Computed values

compound	symmetry	measured	theory	result
Li₂SrP₂	I4/mmm	-	LAK	D_calc 2.90 g/cm³; ΔE vs. competing phases -10 meV per atom
Mg7Al22O40	Cm	-	DFT (r2SCAN)	D_calc 3.60 g/cm³; ΔE vs. competing phases 32 meV per atom; cohesive energy of the solid 6.20 eV/atom
Ag₂I₃Cl	P-1	-	r²SCAN+rVV10	D_calc 5.68 g/cm³; cohesive energy of the solid 2.29 eV/atom
stannite copper cadmium germanium selenide	-	density = 5.45 g/cm³ (α, stannite type)	DFT (r2SCAN)	D_calc 5.63 g/cm³; ΔE vs. competing phases 3 meV per atom
TiTa₂C₃	Immm	-	DFT (r2SCAN)	D_calc 11.42 g/cm³; ΔE vs. competing phases -3 meV per atom; cohesive energy of the solid 8.09 eV/atom; N(EF) 0.29 per eV per atom
SrZnSnSe₄	Ama2	SrZnSnSe4 (orthorhombic): density = 5.009 g/cm³ (X-ray density)	r²SCAN+rVV10	D_calc 4.99 g/cm³; ΔE vs. competing phases 12 meV per atom; cohesive energy of the solid 3.65 eV/atom
AcVO4	I41/a	-	DFT (r2SCAN)	D_calc 6.54 g/cm³; cohesive energy of the solid 6.55 eV/atom
Pt4Si	Pbcm	-	DFT (r2SCAN)	D_calc 17.83 g/cm³; ΔE vs. competing phases 132 meV per atom; cohesive energy of the solid 5.83 eV/atom; N(EF) 0.47 per eV per atom
tetragonal TlInTe2	I4/mcm	-	r²SCAN+rVV10	D_calc 7.27 g/cm³; ΔE vs. competing phases -78 meV per atom; cohesive energy of the solid 2.98 eV/atom
Cu2V2O7	P-1	Cu2V2O7 (β (ziesite), C2/c): density = 3.86 g/cm³ (measured specific gravity, synthetic)	r²SCAN+U	D_calc 4.22 g/cm³; ΔE vs. competing phases 6 meV per atom
Ir3Si2	P-3m1	Ir3Si2 (hexagonal, P63/mmc): density = 15.22 g/cm³	DFT (r2SCAN)	D_calc 14.89 g/cm³; ΔE vs. competing phases -66 meV per atom; cohesive energy of the solid 6.82 eV/atom; N(EF) 0.20 per eV per atom
NdCI	C2/m	-	vdW-DF-cx	D_calc 5.95 g/cm³; ΔE vs. competing phases 8 meV per atom; N(EF) 0.24 per eV per atom
Ca₂Mn₂C₃	C2/m	-	DFT (r2SCAN)	D_calc 4.07 g/cm³; ΔE vs. competing phases 109 meV per atom; cohesive energy of the solid 4.87 eV/atom; N(EF) 0.34 per eV per atom
Y5Mg24	I-43m	-	DFT-PBEsol	D_calc 2.44 g/cm³; ΔE vs. competing phases 7 meV per atom; N(EF) 0.70 per eV per atom
Zn₂V₄O₉	C2/c	-	r²SCAN+U	D_calc 5.13 g/cm³; ΔE vs. competing phases 42 meV per atom
ZrCuSiAs-type LaMnAsO	P4/nmm	-	DFT (r2SCAN)	D_calc 6.15 g/cm³; ΔE vs. competing phases -174 meV per atom; cohesive energy of the solid 5.42 eV/atom
NaBeAsO4	R3	-	DFT (r2SCAN)	D_calc 3.36 g/cm³; cohesive energy of the solid 4.77 eV/atom
Ti₂SnO₆	P-31m	-	DFT (r2SCAN)	D_calc 5.33 g/cm³; ΔE vs. competing phases 45 meV per atom; cohesive energy of the solid 6.09 eV/atom
Bi₂Ge₃Se₆	R-3m	-	rev-vdW-DF2	D_calc 6.58 g/cm³; ΔE vs. competing phases 11 meV per atom
Ca₂Si₂AsP₃	Cmm2	-	DFT (r2SCAN)	D_calc 2.59 g/cm³; ΔE vs. competing phases 337 meV per atom; cohesive energy of the solid 3.79 eV/atom
chalcopyrite-type zinc tin phosphide	-	density = 4.527 g/cm³ (chalcopyrite, X-ray)	DFT (r2SCAN)	D_calc 4.52 g/cm³; ΔE vs. competing phases -26 meV per atom; cohesive energy of the solid 3.15 eV/atom
LuFe₄Al₈	I4/mmm	-	DFT (r2SCAN)	D_calc 5.46 g/cm³; ΔE vs. competing phases -30 meV per atom; cohesive energy of the solid 4.35 eV/atom; N(EF) 0.45 per eV per atom
double perovskite Sr₂MnTeO₆	P2₁/c	-	r²SCAN+U	D_calc 5.78 g/cm³; ΔE vs. competing phases -39 meV per atom
Na₂Te₄O₉ (sodium tetratellurite)	P-1	-	DFT (r2SCAN)	D_calc 4.96 g/cm³; ΔE vs. competing phases -12 meV per atom; cohesive energy of the solid 3.76 eV/atom